DFT results

- BaSn(PO4)2 (space group C2/m): DFT (r2SCAN) C44 41.6 GPa, C55 34.8 GPa, C66 43.5 GPa, C15 -15.8 GPa, C25 -14.0 GPa, C35 -14.6 GPa
- In₃Ir₂NiMg₃ (space group #189): DFT (r2SCAN) C_abs/V of a small sphere in water (400–700 nm) 20 μm²/μm³, C_abs/V of a small sphere in water (700–1350 nm) 4.4 μm²/μm³
- C2H12FFeN6O8S2 (space group C2/c): r2SCAN+rVV10 separation of the two highest valence bands in the VBM spin channel 0.00 eV
- Co₇CuCa₄Sr₄O₂₄ (space group #8): hybrid DFT (HSE06) calculated VBM–CBM gap 0.00 eV
- SnZnNb₆ (space group #65): DFT (r2SCAN) C44 22.6 GPa, C55 113 GPa, C66 114 GPa
- ScYSb₂ (space group #59): hybrid DFT (HSE06) calculated Eg (with SOC) 0.00 eV
- CuIrSrGe₂ (space group #119): DFT (r2SCAN) number of electrons in occupied 5d states per Ir atom 8.2, normalized first moment of the occupied Ir 5d projected density of states about EF -2.98 eV, number of electrons in occupied 3d states per Cu atom 9.7, normalized first moment of the occupied Cu 3d projected density of states about EF -3.50 eV, number of electrons in occupied 4s states per Ge atom 1.5, normalized first moment of the occupied Ge 4s projected density of states about EF -9.12 eV
- Ge₂O₇S (space group #31): r2SCAN+rVV10 number of electrons in occupied 4s states per Ge atom 0.5, barycentre of the filled part of the Ge 4s band referenced to the valence band edge Ev -8.01 eV, number of electrons in occupied 4p states per Ge atom 1.0, barycentre of the filled part of the Ge 4p band referenced to the valence band edge Ev -4.58 eV, number of electrons in occupied 3p states per S atom 1.3, barycentre of the filled part of the S 3p band referenced to the valence band edge Ev -5.84 eV